Calculated properties

DFT-PBEsol run on Li6S2HI (C2), -1.5% biaxial strain in the (001) plane finished: electron effective mass = 0.45 m_e
DFT (LDA) run on monoclinic MoHfO5 (Cm, monoclinic), Cm order with 71% unlike pairs (remark: doubtful) finished: electron effective mass = 2.23 m_e
DFT (LDA) run on monoclinic ordered Sc0.5In0.5N (C2/m, monoclinic), +1.6% uniaxial strain along [001] finished: electron effective mass = 0.15 m_e
DFT-PBE run on monoclinic Al2GaN2P (P21, monoclinic), +2% uniaxial strain along [100] finished: electron effective mass = 0.23 m_e
revPBE+D3(BJ) run on rhombohedral ordered Cd0.5Zn0.5Te (R3m, rhombohedral), +3.38% shear strain between [1-100] and [11-20] finished: electron effective mass = 0.08 m_e
DFT-PBE run on lanarkite (Pb2SO5), -3% uniaxial strain along [010] finished: electron effective mass = 0.57 m_e
PBEsol+D3(BJ) run on orthorhombic AlGa5P6 (C222, orthorhombic), -2.4% biaxial strain in the (001) plane finished: electron effective mass = 0.33 m_e
DFT-r2SCAN run on hexagonal ordered Ge0.5Si0.5O2 (P-6m2, hexagonal) finished: electron effective mass = 0.54 m_e
DFT-PBE run on rhombohedral ordered Al0.5In0.5P0.5As0.5 (R3m, rhombohedral), +1.6% biaxial strain in the (11-20) plane finished: electron effective mass = 0.07 m_e
GFN1-xTB (tight binding) run on monoclinic ordered Si2.5Ge0.5N4 (Pm, monoclinic) finished: electron effective mass = 0.88 m_e
rSCAN run on double perovskite InNaRb2F6 finished: electron effective mass = 0.58 m_e
DFT-r2SCAN run on rhombohedral ordered CdS0.4Se0.2Te0.4 (R3m, rhombohedral) finished: electron effective mass = 0.10 m_e
GFN1-xTB (tight binding) run on 24R-SiC (R3m), +1.5% uniaxial strain along [11-20] finished: electron effective mass = 0.59 m_e [measured: unstrained SiC (alpha, wurtzite, P63mc): electron mass 0.6 m_e (300 K)]
DFT-PBEsol run on Sn3S4Se2, sheet, -0.75% uniaxial strain in its plane, at right angles to a shortest lattice vector finished: electron effective mass = 0.34 m_e
DFT-PBE run on orthorhombic Zn6MgO7 (Imm2, orthorhombic), +3% biaxial strain in the (001) plane finished: electron effective mass = 0.16 m_e
DFT (LDA) run on tetragonal Ca2SrF6 (I4/mmm, tetragonal), +2% biaxial strain in the (001) plane finished: electron effective mass = 0.55 m_e